First-principles data

[r2SCAN+rVV10] Cs2LiCmAt6 in Fm-3m: At 6p orbital occupancy per atom = 5.4, occupied At 6p band centre relative to the VBM = -1.37 eV
[r²SCAN] ScRhGa4 in Cmcm: D(E_F) = 0.29 per eV per atom
[r2SCAN+U] Rb2KMnO4 in Imm2: valence-band effective DOS at 300 K = 9.9e+19 cm^-3, VB1–VB2 splitting in the spin channel of the VBM = 0.25 eV, E_VBM − E_VBM(opposite spin) = 1.20 eV
[r2SCAN+rVV10] C8H5F6NO4S2 in Fdd2: hole mass along the a-axis = 1.2 m0